Simulation summary

Sn2Si5C (space group P-42m) by PET-OMat-S (machine-learned potential) (remark: doubtful: the cell and its end members may not have kept one structure) => mixing enthalpy with respect to P-43m Sn3Si5 and P-43m Si5C3 203.0 meV per atom